Mg2Ga intermetallic (space group P-62m), Pb substituting for Mg (PbMg) (13-fold site), substituted fraction x = 1/18
functional: PET-OMat-S (machine-learned potential)
ΔE_sub: 0.5 eV

Mg4Pt2PdAg intermetallic (space group R-3m), (11-20) surface plane, 11.2 Å slab
functional: r²SCAN
average distance from each atom to its closest neighbor: 2.682 Å
slab thickness between the outermost nuclei: 9.246 Å
min. internuclear distance: 2.593 Å